Calculated properties

## Ti4MoC4 in I4/m
r²SCAN results
density: 5.54 g/cm³
energy above competing phases: 66 meV/atom
cohesive energy: 6.90 eV/atom
states at Fermi level: 0.41 per eV per atom

## Al2GeTe in I-42d
r²SCAN results
density: 3.95 g/cm³
energy above competing phases: -5 meV/atom
cohesive energy: 3.60 eV/atom

## anti-Ruddlesden-Popper Sr4Sb2O in I4/mmm
r²SCAN results
density: 4.72 g/cm³
energy above competing phases: -72 meV/atom
cohesive energy: 3.98 eV/atom

## CuMn2F9 in P-3m1
r²SCAN results
density: 3.51 g/cm³
energy above competing phases: 22 meV/atom
cohesive energy: 4.02 eV/atom
states at Fermi level: 0.13 per eV per atom

## α-zirconium in P63/mmc
r2SCAN+rVV10 results
density: 6.51 g/cm³
cohesive energy: 5.97 eV/atom
states at Fermi level: 0.763 per eV per atom
expt.: density = 6.506 g/cm³ (hexagonal, 293 K), cohesive energy = 6.316 eV per atom

## Ca4Mn3SbO12 in P-1
r2SCAN+U results
density: 4.83 g/cm³
energy above competing phases: 18 meV/atom
states at Fermi level: 0.09 per eV per atom

## LiNdO2 in P21/c
HSE06 results
density: 6.18 g/cm³
energy above competing phases: 8 meV/atom

## Dy2Co2Ga in Immm, spin polarization neglected
r²SCAN results
density: 9.55 g/cm³
states at Fermi level: 0.877 per eV per atom

## YHf3N4 in Pm-3m
r2SCAN+rVV10 results
density: 11.64 g/cm³
energy above competing phases: 92 meV/atom
cohesive energy: 7.39 eV/atom
states at Fermi level: 0.25 per eV per atom

## Nb5Cu4Si4 in I4/m
LDA results
density: 7.70 g/cm³
energy above competing phases: -14 meV/atom
states at Fermi level: 0.30 per eV per atom

## LaLu15Zr16O56 in C2
r²SCAN results
density: 6.11 g/cm³
energy above competing phases: 134 meV/atom
cohesive energy: 7.30 eV/atom

## CaCu12 in I4/mmm
r²SCAN results
density: 7.90 g/cm³
energy above competing phases: 27 meV/atom
cohesive energy: 3.78 eV/atom
states at Fermi level: 0.31 per eV per atom

## (XeF2)(IF5) in I4/m
r2SCAN+rVV10 results
density: 4.38 g/cm³
energy above competing phases: -20 meV/atom
cohesive energy: 2.25 eV/atom
expt.: density = 4.05 g/cm³ (single crystal, X-ray density, X-ray diffraction)

## Sr2PtN2 in I4/mmm
r²SCAN results
density: 6.93 g/cm³
energy above competing phases: 5 meV/atom
cohesive energy: 4.53 eV/atom

## rock-salt hafnium nitride in Fm-3m
revTPSS results
density: 13.83 g/cm³
states at Fermi level: 0.30 per eV per atom
expt.: density = 14 g/cm³

## TlIn5S6 in P21/m
r²SCAN results
density: 5.23 g/cm³
energy above competing phases: -6 meV/atom
cohesive energy: 3.36 eV/atom